Calculated properties

With RPBE, we obtain for a Σ33 symmetric tilt boundary with boundary plane (714) and tilt axis [11$\bar{2}$] in CsCl-structured NiAl (remark: not checked against measurements) a work of separation of 2.47 J/m².
With harmonic transition-state theory on RPBE//rev-vdW-DF2, we obtain for the dissociation of adsorbed CH$_{3}$C into adsorbed CH$_{2}$C and H on Mo(321) a log10 of the forward rate constant in s⁻¹ (200 °C) of 10.9, a log10 of the forward rate constant in s⁻¹ (300 °C) of 11.2, a log10 of the forward rate constant in s⁻¹ (400 °C) of 11.5 and a log10 of the backward rate constant in s⁻¹ (300 °C, per site at unit coverages) of 6.3.
With TASK on r²SCAN+rVV10 geometries, we obtain for the short-circuited Ru(0001)/Pca2_1-Hf$_{0.5}$Zr$_{0.5}$O$_{2}$(111)/Ru(0001) heterostructure (6 cation planes thick, ordered alloy, hcp Ru strained to fit the film, abrupt single-domain model, polarization counted from cubic fluorite, with Al in place of all the outermost cations and 1/2 O removed for each outermost cation at its top interface, polarized away from the top interface) (remark: not checked against measurements) an out-of-plane electric field in the film (negative if it opposes the polarization) of 0.3 MV/cm.
With r²SCAN on r²SCAN+rVV10 geometries, we obtain for the reaction Si-H + H2S → Si-SH + H2 of one molecule with one Si-H bond in amorphous silicon nitride with 20 at.% incorporated H (SiN:H, simulated as Si$_{44}$N$_{62}$H$_{26}$) (mean of representative bonds, n = 3) (remark: barely checked against measurements; the glass is a bond-switching model; probably about 0.2 eV too low, to judge by coupled cluster on molecules; at some sites it includes the molecule's move from another atom, where it may react more easily) an activation barrier (from the molecule's lowest state beside the bond) of 1.36 eV.
Calculations on HfCl4 adsorbed on a full inhibitor layer of benzenethiol (bound by PhSH → C6H5* + S* + ½ H2; 2.0 per nm²) on clean W(110) surface (cell footprint 1.48 nm², gas pressure set to 10 Pa) with transition-state theory on optB88-vdW//r²SCAN+rVV10 (remark: not checked against measurements; with estimated vibrations) yield a log10 of the equilibrium fractional coverage by the intact molecule, ignoring reactions (250 °C) of -2.9.
Calculations on the P vacancy in 3C-GaP (charge -2, spin 1/2, about C2 symmetry, nucleus: P with 4 Ga at 2.34 to 2.39 Å, 4.49 Å from the atom with the most spin, mean of 2 alike) with PBEsol on HSE06 geometries (remark: this charge is never the stable one) yield a net spin on the atom (in its Voronoi cell) of 0.025 electrons.
Calculations on a dangling bond on a Ga atom back-bonded to two As and one O, near the interface between Al$_{2}$O$_{3}$ and GaAs(001) terminated by Ga (0.8 Å into the GaAs from interface 1, the upper cation-terminated (001) face of GaAs against Al2O3, total charge +1, reaction: Ga-H + H in a bond of the channel → bare Ga + H2) with r2SCAN meta-GGA (remark: one path at one site in one model; the bonds that change differ from those named; not checked against measurements) yield an energy of the transition state relative to the neutral dangling bond alone, H2 in the gas and a hole at the valence edge of GaAs of 0.50 eV and an energy of the final state relative to the neutral dangling bond alone, H2 in the gas and a hole at the valence edge of GaAs of -0.53 eV.
Calculations on GaCl$_{3}$ bound to hydroxylated monoclinic HfO$_{2}$($\bar{1}$11), areal OH densities: terminal 2.3/nm², bridging 2.3/nm² (intact molecule, surface coverage 0.76 nm^-2) with ωB97M-V//r²SCAN+rVV10 (remark: not checked against measurements; counts from the monomer, though the vapour can be largely dimers) yield an adsorption energy (negative if bound) of -2.73 eV.
With ωB97M-V//ωB97X-D3(BJ), we obtain for the gas-phase dissociation Ge(iPr)Cl3⁺ → GeCl3⁺ + iPr (remark: not checked against measurements) a dissociation energy at 0 K of 1.90 eV.
With HSE06-D3(BJ)//r²SCAN+rVV10, we obtain for the reaction N-H* + ZrCl4 → N-ZrCl3* + HCl (first ligand exchange) on β-Si$_{3}$N$_{4}$(0001) terminated with 6.0 NH$_{2}$ and 6.0 NH groups per nm² (1.50 nm² surface cell) (remark: r2SCAN+rVV10 missed its lab check on barriers; a higher saddle may lie on the way) a transition-state energy (relative to the separated reactants) of -0.65 eV and a reverse barrier (from an intermediate) of 0.69 eV.
Calculations on a random zinc-blende CdTe0.5Se0.5 alloy with r2SCAN meta-GGA yield a mean Bader charge of Cd of 0.72 e, a mean Bader charge of Se of -0.82 e and a mean Bader charge of Te of -0.62 e.
Calculations on the gas-phase reaction TiH(OtBu)3 → Ti(OtBu)2 + tBuOH with transition-state theory on CCSD(T)//PBE0-D3(BJ) (remark: not checked against measurements; the saddle lies below the separated products; the products need a change of spin) yield a log10 of the high-pressure rate constant in s⁻¹ (200 °C) of -12.0, a log10 of the high-pressure rate constant in s⁻¹ (300 °C) of -7.4 and a log10 of the high-pressure rate constant in s⁻¹ (400 °C) of -4.1.
With rev-vdW-DF2, we obtain for the band of the Si-H stretch of SiH bonded to three Si (one mode per cell) at the reacting site after the step GeH4(g) → GeH3* + H* (at two neighbouring top atoms (bare Si and bare Si)) on otherwise H-covered Si(111) (1.2 nm² cell) (remark: the product may have lower forms) a harmonic wavenumber of 2071 cm-1.
Calculations on PtI3 in C2/c with RPBE//rev-vdW-DF2 (remark: not checked against measurements) yield a harmonic enthalpy of formation at 298 K (from solid Pt and I2 gas at 1 bar) of -0.104 eV/atom.
Calculations on a free-standing 4.05 nm thick (111) film of Au in Fm-3m (17 atomic layers, 300 K, current along [10-1]) with PBEsol on rescaled r²SCAN geometries (remark: not checked against measurements) yield a ballistic conductance per width of 47.1 G₀/nm, a ballistic conductance per cross-sectional area of 0.910 ×10¹⁵ S/m², a ratio to the bulk's ballistic conductance per area of 0.991 and a ratio to the bulk's conductivity (at the same constant relaxation time) of 0.942.
Calculations on a surface Si atom (bonded to 3 O, and to O of the adsorbate; 1.8 Å below the adsorbate-free surface's top heavy atom) beside reacted HCHO (turned into CH3O2 (with OH from the slab, on Si)) on α-cristobalite SiO2(101) with 4.9 single silanols per nm² (coverage 0.61 per nm²) with r²SCAN+rVV10 (remark: other products may be lower) yield a shortest bond length Si-O of 1.61 Å, a longest bond length Si-O of 1.62 Å and a bond length Si-O (to the adsorbate) of 1.61 Å.